Simulation summary

formula & symmetry & theory & remark & enthalpy of formation [eV per atom] & experiment \\
\hline
Cu$_{2}$AuAl & No. 216 & DFT (PBE) & - & -0.22 & - \\
ordered Ta$_{0.375}$Nb$_{0.625}$N & No. 156 & MACE-MPA-0 (machine-learned potential) & - & -1.09 & - \\
NbRe$_{2}$ & No. 164 & DFT (r2SCAN) & - & 0.11 & - \\
GeSiCSn & No. 160 & DFT (r2SCAN) & doubtful: it includes the strain energy of another functional's geometry & 0.49 & - \\
Mn$_{3}$Rh$_{2}$O$_{8}$ & No. 64 & PBE+U & - & -1.56 & - \\
La$_{2}$Ag$_{2}$ZnSn & No. 7 & PET-OMat-S (machine-learned potential) & - & -0.44 & - \\
ZrSi$_{3}$O$_{8}$ & No. 42 & DFT (r2SCAN) & - & -3.12 & - \\
Nb3W3Co6Ag & Cm & DFT (PBEsol) & - & 0.01 & - \\
TiV2Si2C5 & R3m & vdW-DF2 & - & -0.19 & - \\
willemite-II Si$_{3}$N$_{4}$ & - & DFT (r2SCAN) & - & -1.18 & Si3N4 (β, P63): formation enthalpy = -827.8 kJ/mol \\
Ni$_{2}$Ga & No. 194 & DFT (PBE) & doubtful: it includes the strain energy of another functional's geometry & -0.29 & - \\
MoWGe2 & P21 & DFT (LDA) & - & -0.04 & - \\
ZnPbPAs & P3m1 & MACE-MPA-0 (machine-learned potential) & - & 0.03 & - \\
MoVSn2S8 & C2/m & DFT (r2SCAN) & doubtful: it includes the strain energy of another functional's geometry & -0.58 & - \\
Ba$_{2}$Mg$_{2}$CoF$_{10}$ & No. 12 & PBE+U & - & -3.70 & - \\
rock-salt SnTe & Fm-3m & AM05 & - & -0.30 & formation enthalpy = -61.2 kJ/mol (NaCl structure (B1), 298 K) \\
MgCu2-type SrAl$_{2}$ & - & PET-OMAD-S (machine-learned potential) & - & -0.27 & - \\
Mg3Bi2 & Pn-3m & PET-OMAD-S (machine-learned potential) & - & -0.11 & Mg3Bi2 (P-3m1): formation enthalpy = -36.5 kcal/mol \\
ordered Zr$_{0.5}$Ti$_{0.5}$Ge & No. 59 & DFT (PBE) & - & -0.54 & - \\
MgCaZn$_{2}$O$_{4}$ & No. 111 & DFT (PBE) & - & -2.01 & - \\
MgZn$_{2}$O$_{3}$ & No. 10 & SevenNet-0+D3(BJ) (machine-learned potential) & - & -1.89 & - \\
InVO$_{4}$ & No. 113 & DFT (PBE) & - & -1.79 & - \\
ordered Hf$_{0.25}$Ti$_{0.75}$ & No. 187 & DFT (PBEsol) & - & 0.04 & - \\
BaPbHf$_{2}$O$_{6}$ & No. 8 & DFT (PBEsol) & doubtful: it relaxed to a cell whose proportions differ from the given one's by over 8% & -2.98 & - \\
K3PdCoO4 & Cmcm & PBE+U & - & -1.47 & - \\
BiTaC$_{2}$ & No. 156 & PET-MAD-S 1.6 (machine-learned potential) & - & 0.65 & - \\
AlMoCo$_{4}$ & No. 216 & DFT (PBEsol) & - & -0.11 & - \\
NbHfPb2O6 & P4/mmm & MACE-MPA-0 (machine-learned potential) & - & -2.39 & - \\
D019 V$_{3}$Sn & - & rSCAN & doubtful: it includes the strain energy of another functional's geometry & -0.06 & V3Sn (cubic, Pm-3n): formation enthalpy = -66.9 kJ/mol (298 K) \\
Ti$_{2}$NbVO$_{8}$ & No. 47 & DFT (PBE) & doubtful: it includes the strain energy of another functional's geometry & -2.79 & - \\
Ba$_{2}$FeVO$_{6}$ & No. 25 & DFT (PBEsol) & - & -2.45 & - \\
SnZnSe$_{2}$ & No. 166 & MS2 & doubtful: it includes the strain energy of another functional's geometry & -0.35 & - \\